DFT results

Q: What does r2SCAN+SOC give for a neutral Si vacancy (site 6 of 6) in Ge5Si9C2 (Pmm2) (32-atom cell, from the pure elements) (remark: doubtful: it includes the strain energy of another functional's geometry)?
A: The formation energy is 3.04 eV.

Task: estimate the r2SCAN+D3(BJ)-ATM result for the neutral V(Ga) defect in orthorhombic digallium triselenide (45-atom cell, Se-rich) (remark: doubtful: it includes the strain energy of another functional's geometry).
Answer: formation energy 1.96 eV

Q: What does HSE06 hybrid DFT give for the neutral V(Rh) defect (next to 8 Rh and 4 Ti) in TiRh5Zn2 (I4/mmm) (32-atom cell, from the pure elements) (remark: doubtful: it includes the strain energy of another functional's geometry)?
A: The formation energy is 3.14 eV.

Task: estimate the vdW-DF2 result for a neutral Mn vacancy in MnAgAl2 (P4/mmm) (32-atom cell, from the pure elements) (remark: doubtful: it includes the strain energy of another functional's geometry).
Answer: formation energy 0.49 eV

Task: estimate the r2SCAN meta-GGA result for the neutral V(Ta) defect in TaMnRuGa (F-43m) (32-atom cell, from the pure elements) (remark: doubtful).
Answer: formation energy -0.48 eV

Q: What does SevenNet-l3i5 (machine-learned potential) give for the neutral V(S) defect (site 3 of 3) in MgPb4S5 (Immm) (30-atom cell, from the pure elements)?
A: The formation energy is 1.67 eV.

Task: estimate the r2SCAN meta-GGA result for the neutral V(Mg) defect (3-fold site) in CaMg2Al2N4 (Cm) (27-atom cell, from the pure elements).
Answer: formation energy 5.36 eV

Q: What does PBEsol+D3 give for a neutral S vacancy (site 5 of 6) in Cd4Zn3S6Se (R3m) (42-atom cell, from the pure elements) (remark: doubtful: it includes the strain energy of another functional's geometry)?
A: The formation energy is 5.15 eV.

Q: What does SevenNet-0+D3(BJ) (machine-learned potential) give for a neutral O vacancy (site 1 of 5) in HfZrO4 (I41md) (24-atom cell, from the pure elements)?
A: The formation energy is 6.31 eV.

Q: What does DFT (PBEsol) give for a neutral W-on-Zr antisite in ZrWTi3C5 (R3m) (40-atom cell, from the pure elements)?
A: The formation energy is 1.05 eV.

Task: estimate the DFT-LDA result for the neutral Sb(V) defect in NbVGe2Sb2 (P4mm) (24-atom cell, from the pure elements) (remark: doubtful: it includes the strain energy of another functional's geometry).
Answer: formation energy 3.66 eV

Task: estimate the PET-MAD-S 1.6+D3(BJ) (machine-learned potential) result for a neutral Te-on-Br antisite in SbTeBr (C2/m) (36-atom cell, from the pure elements).
Answer: formation energy 0.98 eV